Computed values

Calculations on CdNiP2O7 (C2) with r²SCAN+U yield a ΔH_f of -2.16 eV/atom. With r2SCAN, we obtain for half-Heusler titanium cobalt antimonide a ΔH_f of -0.66 eV/atom. Calculations on MgV2O6 (P-1) with r2SCAN yield a ΔH_f of -2.66 eV/atom. Experimentally, MgV2O6 (C2/m) has a formation enthalpy of -2202 kJ/mol, or -2.536 eV/atom (298 K). With r2SCAN, we obtain for Sr5Cr5O14 (Cm) a ΔH_f of -2.72 eV/atom. With r2SCAN, we obtain for Y2MgCu2 (P4/mbm) a ΔH_f of -0.23 eV/atom. With r2SCAN, we obtain for La3BiO6 (C2/m) a ΔH_f of -3.08 eV/atom. With r²SCAN0, we obtain for Ca3Al2Si3O12 (Ia-3d) a ΔH_f of -3.37 eV/atom. Measurements on it find a formation enthalpy of -6624.9 kJ/mol (grossularite, 298.15 K). Calculations on AgIn2AsS2 (I-4m2) with r2SCAN yield a ΔH_f of -0.49 eV/atom. With r2SCAN, we obtain for CaCdGe2As4 (I-4) a ΔH_f of -0.32 eV/atom. Calculations on KAuO2 (potassium aurate) (Pmmm) with r²SCAN+rVV10 yield a ΔH_f of -0.94 eV/atom. Calculations on Ca2BiVO6 (Cmc21) with r²SCAN+U yield a ΔH_f of -2.69 eV/atom. Calculations on K6CdTe4 (P63mc) with r²SCAN+rVV10 yield a ΔH_f of -1.15 eV/atom. Calculations on NaNi2H3S2O10 (C2/m) with r²SCAN+U yield a ΔH_f of -1.54 eV/atom. Calculations on BaNi2F6 (Pnma) with r²SCAN+U yield a ΔH_f of -2.93 eV/atom. With r²SCAN+rVV10, we obtain for RhBO3 (R-3c) a ΔH_f of -1.80 eV/atom. Calculations on RbBa2Bi2O7 (I4/mmm) with r2SCAN yield a ΔH_f of -1.88 eV/atom. Calculations on Bi2Se (P-3m1) with r²SCAN+D4 yield a ΔH_f of -0.24 eV/atom. Calculations on Ca4CdIn3 (I4/mmm) with r2SCAN yield a ΔH_f of -0.54 eV/atom. Calculations on double perovskite Ba2MnReO6 with r2SCAN yield a ΔH_f of -2.51 eV/atom. Calculations on HoCrO4Br (C2/m) with r²SCAN+U yield a ΔH_f of -2.38 eV/atom. Calculations on CaCuAl4 (Cmcm) with r²SCAN+rVV10 yield a ΔH_f of -0.28 eV/atom. With r²SCAN+U, we obtain for stibivanite-2O (VSb2O5) a ΔH_f of -1.87 eV/atom. With r2SCAN, we obtain for CuS (copper monosulfide) (R-3m) (spin polarization neglected) a ΔH_f of -0.22 eV/atom. Experiment gives CuS (hexagonal, P63/mmc) a formation enthalpy of -53 kJ/mol. With r2SCAN, we obtain for double perovskite tricalcium tungstate a ΔH_f of -3.06 eV/atom. Experiment gives it a formation enthalpy of -3.0372 eV/atom (298 K). Calculations on Cs2SnF6 (cesium hexafluorostannate) (P-3m1) with HSE06 yield a ΔH_f of -2.86 eV/atom. Calculations on Zr4CuO2 (Cmcm) with PBEsol yield a ΔH_f of -1.66 eV/atom. Calculations on Mn3CoB4 (Pm) with r2SCAN yield a ΔH_f of -0.39 eV/atom. With r2SCAN, we obtain for W2As3 (C2/m) a ΔH_f of -0.10 eV/atom. Calculations on InAl2N3 (Cmc21) with r²SCAN+rVV10 yield a ΔH_f of -1.16 eV/atom. With PBEsol, we obtain for Ti3Ni13 (P4/mmm) a ΔH_f of -0.36 eV/atom. With r2SCAN, we obtain for Cu2CdSiSeS3 (Pmn21) a ΔH_f of -0.59 eV/atom. Calculations on PbAs2O6 (P-31m) with r2SCAN yield a ΔH_f of -1.39 eV/atom.